DFT results

crystal & symmetry & system & theory & DOS within ~0.2 eV of E$_{F}$ [states/eV per atom] \\
\hline
tetragonal Ti$_{8}$Nb & I4/mmm, No. 139 & (110) slab, 18.4 Å thick layer & HSE06 & 1.261 \\
tetragonal Hf$_{2}$PdGe$_{2}$ & P4/mbm, No. 127 & (100) slab, 6.5 Å thick layer & optB88-vdW & 0.468 \\